First-principles data

* hydroxylated wurtzite ZnO(0001), with 5.6 bridging OH per nm², N atom (in C7H19N2Sn; bonded to 2 C and Sn, and to Zn of the surface; one of 2 alike) of the adsorbed product of the step O-H* + Sn(iPr)(NMe2)3 → O-Sn(iPr)(NMe2)2* + HNMe2, coverage 0.92 per nm²: HSE06 ΔSCF on r2SCAN+rVV10 geometries (remark: not checked against measurements; the slab has an unscreened polarization field; the product may have lower forms) core-level N 1s binding-energy shift (relative to N bonded to 2 C and Sn in gaseous Sn(iPr)(NMe2)3) -1.74 eV
* wurtzite GaN in #186, Mn–Li complex (Mn_Ga–Liᵢ), most stable geometry for each charge state: r2SCAN (remark: the pair may not be bound; not checked against measurements) relaxation volume in charge state +2 with the Fermi level at the valence band maximum 5.9 Å3, relaxation volume for q = +2, EF at the CBM 17.3 Å3, strain derivative of the defect formation energy, dE_f/dε, for biaxial tension in the (001) plane, q = +2, EF at the VBM -200 meV/%, lowest slope of formation energy vs. tensile strain among defect orientations, uniaxial stress along [100], charge +2, Fermi level at the valence band maximum -82 meV/%, max. dE_f/dε over orientations (uniaxial stress ∥ [100], tensile ε > 0, q = +2, EF = E_VBM) -38 meV/%
* rock-salt AlN co-doped with 12.5 at.% Be and 12.5 at.% Hf (cation basis), σ = 0, single SQS configuration, Al₃₆Be₆Hf₆N₄₈: r2SCAN (remark: the same calculation in r2SCAN+rVV10 missed its lab check) ΔE vs. wurtzite (B4) 271.6 meV per formula unit
* gas-phase decomposition of the SbCl₂(NiPr₂)⁻ anion to NiPr₂⁻ and neutral SbCl₂: ωB97M-V//ωB97X-D3(BJ) (remark: not checked against measurements) D(0 K) 3.06 eV
* bare Al(111), surface Al atom (bonded to 6 Al, and to Cl of the adsorbate; 0.3 Å above the adsorbate-free surface's top heavy atom) beside the adsorbed product of the step TaCl5 → TaCl4* + Cl*, coverage 0.91 per nm²: RPBE ΔSCF on r2SCAN+rVV10 geometries (remark: its lab check passed, but had no case like this; the product may have lower forms) EB(Al 2p3/2) (EF = 0, calibrated to one experimental line) 73.05 eV, Al 2p3/2 CLS relative to the substrate component 0.40 eV
* cell of 16 SrO formula units in the NaCl structure with 8 Ba substituting for Sr, P1, one SQS, σij = 0, pseudocubic frame with a ≤ b ≤ c: PBEsol (remark: the same calculation in r2SCAN+rVV10 missed its lab check) soft-mode frequency (E ∥ a) 60 cm⁻¹, soft-mode frequency (E ∥ b) 65 cm⁻¹, soft-mode frequency ωs in the c direction 60 cm⁻¹, relative weight of the soft mode in the phonon part of the permittivity (E ∥ a) 0.52, proportion of the ionic dielectric response along b arising from the soft phonon 0.21, proportion of the ionic dielectric response along c arising from the soft phonon 0.12
* NH₂/NH-terminated β-Si₃N₄(0001) (6.0 and 6.0 nm⁻², respectively), reaction N-H* + N-Mg(C5H5)* → (N)2Mg* + CpH (later ligand exchange; following N-H* + MgCp2 → N-Mg(C5H5)* + CpH; the grafted Mg is bonded to one N and two NH2 of the surface), lateral cell size 1.50 nm²: transition-state theory on rev-vdW-DF2//r2SCAN+rVV10 (remark: r2SCAN+rVV10 missed its lab check on barriers; the products lie above the transition state) base-10 logarithm of the rate constant in s⁻¹ for crossing the activation barrier at 100 °C -4.5, base-10 logarithm of the rate constant in s⁻¹ for crossing the activation barrier at 200 °C -0.8, base-10 logarithm of the rate constant in s⁻¹ for crossing the activation barrier at 300 °C 1.6, base-10 logarithm of the rate constant in s⁻¹ for crossing the activation barrier at 400 °C 3.3
* 4H-SiC, interstitial Au (Auᵢ), 4H polytype, charge +1, on the Si site with 4 C at 1.89 to 1.90 Å, atom: Si with 4 C at 1.83 to 1.95 Å, 1 Au at 2.27 Å and 5 Si at 2.41 to 2.56 Å, part of the defect: r2SCAN ΔSCF (remark: such values missed their lab check; the frozen core may make Si's shifts 10 to 20% too large) Si 2p core-level binding energy shift relative to the average over Si sites in the perfect crystal 1.75 eV, Si 2p initial-state CLS vs. site-averaged Si in the defect-free host 1.96 eV, final-state contribution to the Si 2p core-level shift relative to the average over Si sites in the perfect crystal -0.21 eV